Calculated properties

Ga₄BP₅ (space group R3m), P = 6 GPa by r²SCAN → electron band mass 0.25 m₀
TlGeBiI₆ (space group P312) by HSE (remark: doubtful) → electron band mass 0.43 m₀
LaH₂Br (space group R3̄m), sheared by +1.5% between the [112̄0] and [0001] axes by rev-vdW-DF2 → electron band mass 2.82 m₀
C₇H₄I₂O (space group P2₁) by r2SCAN+D3(BJ) → electron band mass 3.82 m₀
wurtzstannite copper cadmium germanium sulfide, +1.6% [001] uniaxial strain by r²SCAN → electron band mass 0.15 m₀
As₃Cl₁₄Br (space group I4/m) by r2SCAN+rVV10 → electron band mass 0.46 m₀
AlGa3N4 (space group Amm2) by r²SCAN → electron band mass 0.23 m₀
Mg₃BeS₄ (space group I4̄2m), lattice parameters set to BeCd₃S₄ values by HSE → electron band mass 0.26 m₀
C₂₀H₂₀S₂ (space group P1̄), P = 1 GPa by HSE06+D3 → electron band mass 2.58 m₀
AgGdOTe (space group P4/nmm) by GGA-PBEsol → electron band mass 2.13 m₀
In4GaScN6 (space group P3), on the lattice of In4GaAlN6 by GGA-PBEsol → electron band mass 0.17 m₀
lanthanum tantalate (space group Pbca), (001) plane strained biaxially by +2.4% by DFT-LDA → electron band mass 0.73 m₀